Computed values

single adatom of Cu on the Ru(0001) substrate capped with one pseudomorphic Co layer
functional: DFT (PBEsol)
remark: not checked against measurements; the added element's arrangement is assumed
surface migration energy by the hopping mechanism, easiest direction: 0.096 eV

zirconium in No. 194, Zr diffusion via vacancies, host-atom diffusion
functional: r2SCAN meta-GGA
defect relaxation volume in the ground state: -10.0 Å³
relaxation volume at the saddle point: -13.0 Å³